Computed values

- InF3(10-14) [R-3c]/Y2O3(110) [Ia-3] interface: r2SCAN+rVV10 work of interfacial separation 2.65 J m⁻², shortest distance across the interface 2.08 angstrom, interface dipole 3.37 eV
- GaAs(110) [F-43m]/Ge(110) [Fd-3m] interface: r2SCAN+rVV10 work of interfacial separation 2.10 J m⁻², shortest distance across the interface 2.44 angstrom, interface dipole -0.143 eV
- WN(10-10) [P-6m2]/AuI(001) [P42/ncm] interface: r2SCAN+rVV10 (remark: this method failed a lab check: work of separation) work of interfacial separation 0.321 J m⁻²
- Au(111) [Fm-3m]/BiTaO4(100) [Pnna] interface, lattice match 2: r2SCAN+rVV10 (remark: this method failed a lab check: work of separation) work of interfacial separation 0.647 J m⁻²
- CoAl(110)/HfN(110) interface: r2SCAN+rVV10 work of separation (WoS) 3.43 J m⁻², work of adhesion (lesser of the work of separation and twice the metal surface energy) 3.43 J m⁻², equilibrium wetting angle θeq 73.6 °, equilibrium interfacial distance d0 2.20 angstrom
- P-1 Ca2V2O7(001) on I-42d CuInSe2(110): r2SCAN+rVV10 work of interfacial separation 0.420 J m⁻², shortest distance across the interface 2.06 angstrom, interface dipole -1.10 eV
- In(101) [I4/mmm]/WN(10-10) [P-6m2] interface, lattice match 2: r2SCAN+rVV10 work of interfacial separation 0.970 J m⁻², shortest distance across the interface 2.35 angstrom, contact potential difference (CPD) -1.16 eV
- P41212 SiO2(101) on Fm-3m CaF2(111): r2SCAN+rVV10 work of interfacial separation 1.89 J m⁻², shortest distance across the interface 1.60 angstrom, interface dipole 2.60 eV
- Al(100) [Fm-3m]/NaMgAs(101) [P4/nmm] interface, lattice match 3: r2SCAN+rVV10 (remark: this method failed a lab check: work of separation) work of interfacial separation 0.685 J m⁻²
- ZnPdF6(0001) [R-3]/Ba3As2O8(0001) [R-3m] interface: r2SCAN+rVV10 work of interfacial separation 1.25 J m⁻², shortest distance across the interface 1.90 angstrom, interface dipole 4.29 eV
- Cs2HgO2(101) [I4/mmm]/PrOBr(001) [P4/nmm] interface: r2SCAN+rVV10 work of interfacial separation 0.165 J m⁻², shortest distance across the interface 3.77 angstrom, interface dipole -0.373 eV
- AgBr(100) [Fm-3m]/Mg2NF(001) [I41/amd] interface: r2SCAN+rVV10 work of interfacial separation 1.11 J m⁻², shortest distance across the interface 2.36 angstrom, interface dipole 1.39 eV
- P-3m1 SiTe2(0001) on Fm-3m Cu(111): r2SCAN+rVV10 work of interfacial separation 1.60 J m⁻², shortest distance across the interface 2.49 angstrom, contact potential difference (CPD) 0.151 eV
- FeP2(101) [Pnnm]/GaP(100) [F-43m] interface: r2SCAN+rVV10 work of interfacial separation 1.82 J m⁻², shortest distance across the interface 2.27 angstrom, interface dipole 0.660 eV
- NiAl(110)/Sn-terminated Ti2SnC(0001) interface: r2SCAN+rVV10 work of separation (WoS) 2.00 J m⁻², work of adhesion (lesser of the work of separation and twice the metal surface energy) 2.00 J m⁻², equilibrium wetting angle θeq 89.9 °, equilibrium interfacial distance d0 2.43 angstrom
- PbI2(0001) [P63mc] [4H polytype]/BeO2H2(101) [P212121] interface: r2SCAN+rVV10 work of interfacial separation 0.244 J m⁻², shortest distance across the interface 2.83 angstrom, interface dipole 0.955 eV
- Rb2PtC2(11-20) [P-3m1]/Ge(111) [Fd-3m] interface: r2SCAN+rVV10 work of interfacial separation 1.00 J m⁻², shortest distance across the interface 2.49 angstrom, interface dipole -2.51 eV
- Na3As(0001) [P63/mmc]/WSe2(0001) [P63/mmc] interface: r2SCAN+rVV10 work of interfacial separation 0.355 J m⁻², shortest distance across the interface 3.03 angstrom, interface dipole -1.29 eV
- P-3m1 HfTe2(0001) on P-3m1 Ba5Ta4O15(0001): r2SCAN+rVV10 (remark: this method failed a lab check: work of separation) work of interfacial separation 0.318 J m⁻²
- Cr3C(010) [Pnma]/La2SiO5(010) [P21/c] interface: r2SCAN+rVV10 (remark: this method failed a lab check: work of separation) work of interfacial separation 1.78 J m⁻²
- R-3c AlF3(10-14) on Fm-3m Tl2PtCl6(110): r2SCAN+rVV10 work of interfacial separation 0.527 J m⁻², shortest distance across the interface 2.44 angstrom, interface dipole 1.71 eV
- NbSe2(0001) [P63/mmc]/CaMg2As2(0001) [P-3m1] interface: r2SCAN+rVV10 (remark: this method failed a lab check: work of separation) work of interfacial separation 0.759 J m⁻²
- Er2O2Se(0001) [P-3m1]/RbTbSe2(0001) [R-3m] interface: r2SCAN+rVV10 work of interfacial separation 0.182 J m⁻², shortest distance across the interface 2.97 angstrom, interface dipole 0.438 eV
- GeO2(10-10) [P3121]/MgB7(011) [Imma] interface: r2SCAN+rVV10 work of interfacial separation 2.85 J m⁻², shortest distance across the interface 1.46 angstrom, interface dipole -0.0677 eV